Q: What does HSE06 give for GaAlN2 [P3m1]?
A: The computed minimum direct band gap is 4.225 eV.